Calculated properties

rhombohedral ScBiTe3 in R3m, rhombohedral was studied in r2SCAN+rVV10, where its modulus of rigidity equals 20 GPa and its elastic modulus equals 50 GPa. Within r2SCAN, hexagonal ZnCu3 in P-6m2, hexagonal is found to have a modulus of rigidity of 42 GPa and an elastic modulus of 115 GPa. Within r2SCAN, hexagonal Fe3MnTi2 in P63/mmc, hexagonal is found to have a modulus of rigidity of 84 GPa and an elastic modulus of 205 GPa. Within r2SCAN, Cr2Rh3 in I4/mmm is found to have a modulus of rigidity of 118 GPa and an elastic modulus of 296 GPa. Within r2SCAN, cubic CdAu2Th in Fm-3m, cubic is found to have a modulus of rigidity of 18 GPa and an elastic modulus of 52 GPa. CuHg2GaS4 in I-42m was studied in r2SCAN, where its modulus of rigidity equals 22 GPa and its elastic modulus equals 60 GPa. δ-Mn2GeO4 was studied in r2SCAN+U, where its modulus of rigidity equals 73 GPa and its elastic modulus equals 194 GPa. rhombohedral Al2Zn3Se6 in R3, rhombohedral was studied in r2SCAN, where its modulus of rigidity equals 26 GPa and its elastic modulus equals 66 GPa. Within r2SCAN, tetragonal Ag8Se in I4/mmm, tetragonal is found to have a modulus of rigidity of 24 GPa and an elastic modulus of 66 GPa. tetragonal NiTc in I41/amd, tetragonal was studied in r2SCAN, where its modulus of rigidity equals 109 GPa and its elastic modulus equals 290 GPa. Within r2SCAN, monoclinic SrOHF in P21/m, monoclinic is found to have a modulus of rigidity of 25 GPa and an elastic modulus of 64 GPa. NdNiGe3 in Cmmm was studied in r2SCAN+rVV10, where its modulus of rigidity equals 74 GPa and its elastic modulus equals 181 GPa.